Calculated properties

compound & symmetry & system & method & remark & result \\
\hline
Ta$_2$PdS$_6$ & C2/m, #12 & 2D form, 1L nanosheet & PBE+D3(BJ) & - & cleavage energy 0.5 J/m^2 \\
InScAlN$_3$ & P3m1, #156 & Al$_\text{In}^{0}$ defect, 24-atom simulation cell, with respect to the elemental phases & r²SCAN+rVV10 & doubtful: it includes the strain energy of another functional's geometry & energy of formation -2.4 eV \\
KLiSnN2 & P-4m2, #115 & - & WC & - & calculated largest E$_g$ near the Fermi energy 0.592 eV; calculated energy separation between the highest filled and lowest empty states 0.592 eV \\
ordered Ba$_{0.5}$Ca$_{0.5}$MgZn & Amm2, #38 & - & SCAN & doubtful: it includes the strain energy of another functional's geometry & formation energy from the elements -0.1 eV per atom \\